formula & symmetry & functional & result \\
\hline
NbSb2Si2Ti & P4mm, No. 99 & DFT (r2SCAN) & magnitude of e²qQ/h at the Nb site 37.9 MHz; maximum niobium nuclear quadrupole resonance (NQR) frequency 6.32 MHz; EFG V_zz (Si) -4.76 ×10²¹ V/m²; EFG asymmetry (Si) 0.11 \\
Cl8Li2NaSb & P-1, No. 2 & r²SCAN+rVV10 & magnitude of e²qQ/h at the Li site 0.111 MHz; maximum lithium nuclear quadrupole resonance (NQR) frequency 0.059 MHz; EFG V_zz (Sb) -4.36 ×10²¹ V/m²; EFG asymmetry (Sb) 0.96; magnitude of e²qQ/h at the Sb site 57.2 MHz; maximum antimony nuclear quadrupole resonance (NQR) frequency 15.2 MHz \\
CaO8SrW2 & I-4m2, No. 119 & DFT (r2SCAN) & magnitude of e²qQ/h at the Ca site 1.97 MHz; maximum calcium nuclear quadrupole resonance (NQR) frequency 0.422 MHz \\
Ag2BrCl2Cu & Cmc21, No. 36 & r²SCAN+rVV10 & magnitude of e²qQ/h at the Cl site 15.6 MHz; maximum chlorine nuclear quadrupole resonance (NQR) frequency 8.23 MHz \\
Al4BaBi2O12 & I4/m, No. 87 & DFT (r2SCAN) & magnitude of e²qQ/h at the Bi site 143 MHz; maximum bismuth nuclear quadrupole resonance (NQR) frequency 22.9 MHz; EFG V_zz (Al) 1.15 ×10²¹ V/m²; EFG asymmetry (Al) 0.29; magnitude of e²qQ/h at the Al site 4.06 MHz; maximum aluminum nuclear quadrupole resonance (NQR) frequency 1.20 MHz \\
CuEuFSe & P4/nmm, No. 129 & DFT (r2SCAN) & magnitude of e²qQ/h at the Cu site 0.561 MHz; maximum copper nuclear quadrupole resonance (NQR) frequency 0.281 MHz; EFG V_zz (Se) 1.23 ×10²¹ V/m²; EFG asymmetry (Se) 0.00; EFG V_zz (F) 1.02 ×10²¹ V/m²; EFG asymmetry (F) 0.00 \\
Rb2Ca2BiP & P4mm & r²SCAN+rVV10 & magnitude of e²qQ/h at the Bi site 188 MHz; maximum bismuth nuclear quadrupole resonance (NQR) frequency 31.3 MHz; EFG V_zz (P) 0.88 ×10²¹ V/m²; EFG asymmetry (P) 0.00 \\
CrGa2S4 & P-1, No. 2 & r²SCAN+rVV10 & magnitude of e²qQ/h at the Cr site 16.2 MHz; maximum chromium nuclear quadrupole resonance (NQR) frequency 8.16 MHz \\
N2PaSeY & I4mm, No. 107 & DFT (r2SCAN) & magnitude of e²qQ/h at the N site 0.610 MHz; maximum nitrogen nuclear quadrupole resonance (NQR) frequency 0.551 MHz; EFG V_zz (Se) -3.28 ×10²¹ V/m²; EFG asymmetry (Se) 0.00 \\
CoNi2Pd3 & Pmmn, No. 59 & DFT (r2SCAN) & magnitude of e²qQ/h at the Ni site 6.40 MHz; maximum nickel nuclear quadrupole resonance (NQR) frequency 3.22 MHz \\
YScGaGe & Amm2 & DFT (r2SCAN) & magnitude of e²qQ/h at the Ge site 20.2 MHz; maximum germanium nuclear quadrupole resonance (NQR) frequency 3.14 MHz \\
AlErGe & Cmcm, No. 63 & DFT (r2SCAN) & magnitude of e²qQ/h at the Ge site 28.6 MHz; maximum germanium nuclear quadrupole resonance (NQR) frequency 4.71 MHz \\
CoHO2 & R-3m, No. 166 & r²SCAN+U & magnitude of e²qQ/h at the O site 0.687 MHz; maximum oxygen nuclear quadrupole resonance (NQR) frequency 0.206 MHz; EFG V_zz (H) 0.42 ×10²¹ V/m²; EFG asymmetry (H) 0.00; magnitude of e²qQ/h at the H site 0.029 MHz; maximum hydrogen nuclear quadrupole resonance (NQR) frequency 0.022 MHz \\
Al3CuGe2La3 & P-62m, No. 189 & DFT (r2SCAN) & magnitude of e²qQ/h at the Cu site 4.16 MHz; maximum copper nuclear quadrupole resonance (NQR) frequency 2.08 MHz; EFG V_zz (Al) 1.22 ×10²¹ V/m²; EFG asymmetry (Al) 0.52; magnitude of e²qQ/h at the Al site 4.33 MHz; maximum aluminum nuclear quadrupole resonance (NQR) frequency 1.24 MHz \\
MnIn2F5 & Pbcn & r²SCAN+U & magnitude of e²qQ/h at the In site 231 MHz; maximum indium nuclear quadrupole resonance (NQR) frequency 37.9 MHz \\
C13H17NOS & P-1 & r²SCAN+rVV10 & magnitude of e²qQ/h at the N site 3.24 MHz; maximum nitrogen nuclear quadrupole resonance (NQR) frequency 2.53 MHz; EFG V_zz (S) -19.8 ×10²¹ V/m²; EFG asymmetry (S) 0.89; magnitude of e²qQ/h at the S site 33.2 MHz; maximum sulfur nuclear quadrupole resonance (NQR) frequency 18.6 MHz \\
SrCa2GaO & P4/mmm & DFT (r2SCAN) & magnitude of e²qQ/h at the Ca site 4.52 MHz; maximum calcium nuclear quadrupole resonance (NQR) frequency 0.966 MHz; EFG V_zz (Ga) -3.63 ×10²¹ V/m²; EFG asymmetry (Ga) 0.00; magnitude of e²qQ/h at the Ga site 15.0 MHz; maximum gallium nuclear quadrupole resonance (NQR) frequency 7.51 MHz \\
Nb2AlB6 & P6/mmm & DFT (r2SCAN) & magnitude of e²qQ/h at the Al site 2.85 MHz; maximum aluminum nuclear quadrupole resonance (NQR) frequency 0.856 MHz; EFG V_zz (B) 0.42 ×10²¹ V/m²; EFG asymmetry (B) 0.76; magnitude of e²qQ/h at the B site 0.415 MHz; maximum boron nuclear quadrupole resonance (NQR) frequency 0.227 MHz \\
Ba2MgS5Th & Cmc21, No. 36 & r²SCAN+rVV10 & magnitude of e²qQ/h at the Th site 1227 MHz; maximum thorium nuclear quadrupole resonance (NQR) frequency 342 MHz \\
Au2GaNiO6 & C2/c, No. 15 & r²SCAN+U & magnitude of e²qQ/h at the Ga site 32.6 MHz; maximum gallium nuclear quadrupole resonance (NQR) frequency 17.1 MHz \\
AsGe3La2Rh4 & P-4m2, No. 115 & DFT (r2SCAN) & magnitude of e²qQ/h at the As site 68.1 MHz; maximum arsenic nuclear quadrupole resonance (NQR) frequency 34.1 MHz \\
Al2Au3Cu2 & Immm, No. 71 & DFT (r2SCAN) & magnitude of e²qQ/h at the Al site 4.63 MHz; maximum aluminum nuclear quadrupole resonance (NQR) frequency 1.34 MHz \\
Er2Co2Al & Immm & DFT (r2SCAN) & magnitude of e²qQ/h at the Al site 9.78 MHz; maximum aluminum nuclear quadrupole resonance (NQR) frequency 2.68 MHz \\
AgLaNiP2 & P4/nmm, No. 129 & DFT (r2SCAN) & magnitude of e²qQ/h at the Ni site 5.30 MHz; maximum nickel nuclear quadrupole resonance (NQR) frequency 2.65 MHz; EFG V_zz (Ag) -0.91 ×10²¹ V/m²; EFG asymmetry (Ag) 0.00 \\
CuO7P2Sr & P21/c, No. 14 & DFT (r2SCAN) & magnitude of e²qQ/h at the Cu site 80.9 MHz; maximum copper nuclear quadrupole resonance (NQR) frequency 40.5 MHz \\
CuNaTe3Th & Cmcm, No. 63 & r²SCAN+rVV10 & magnitude of e²qQ/h at the Cu site 1.12 MHz; maximum copper nuclear quadrupole resonance (NQR) frequency 0.581 MHz; EFG V_zz (Th) 4.84 ×10²¹ V/m²; EFG asymmetry (Th) 0.82; magnitude of e²qQ/h at the Th site 364 MHz; maximum thorium nuclear quadrupole resonance (NQR) frequency 99.1 MHz \\
Ca2K2PSb & P4mm, No. 99 & r²SCAN+rVV10 & magnitude of e²qQ/h at the Sb site 96.5 MHz; maximum antimony nuclear quadrupole resonance (NQR) frequency 29.0 MHz; EFG V_zz (P) 0.88 ×10²¹ V/m²; EFG asymmetry (P) 0.00 \\
Cs2CdI2Cl2 & I4/mmm & r²SCAN+rVV10 & magnitude of e²qQ/h at the Cl site 21.6 MHz; maximum chlorine nuclear quadrupole resonance (NQR) frequency 10.8 MHz \\
BrF4NO2 & Pnma, No. 62 & r²SCAN+rVV10 & magnitude of e²qQ/h at the Br site 360 MHz; maximum bromine nuclear quadrupole resonance (NQR) frequency 180 MHz \\
MnSi2Ti2 & Immm, No. 71 & DFT (r2SCAN) & magnitude of e²qQ/h at the Mn site 5.46 MHz; maximum manganese nuclear quadrupole resonance (NQR) frequency 1.51 MHz; EFG V_zz (Si) 2.53 ×10²¹ V/m²; EFG asymmetry (Si) 0.56 \\
NiRhZnIn & Pmmm & DFT (r2SCAN) & magnitude of e²qQ/h at the In site 95.3 MHz; maximum indium nuclear quadrupole resonance (NQR) frequency 15.9 MHz \\
ZrGeTe3Se & Cmc21 & r²SCAN+rVV10 & magnitude of e²qQ/h at the Ge site 54.2 MHz; maximum germanium nuclear quadrupole resonance (NQR) frequency 9.02 MHz; EFG V_zz (Se) 42.5 ×10²¹ V/m²; EFG asymmetry (Se) 0.03 \\